a learned potential gives RbK₂Cd₃Sb₃ in P-62m a height above the crystal of the lowest other structure that a search finds, as a learned potential alone relaxes both of -20 meV per atom.

a learned potential predicts that Cs3Li2F5 in Amm2 has a height above the crystal of the lowest other structure that a search finds, as a learned potential alone relaxes both of -142 meV per atom.

a learned potential gives KBeH3 in Immm a height above the crystal of the lowest other structure that a search finds, as a learned potential alone relaxes both of -68 meV per atom.

a learned potential gives LuCu₂BS₄ in I-42m a height above the crystal of the lowest other structure that a search finds, as a learned potential alone relaxes both of -4 meV per atom.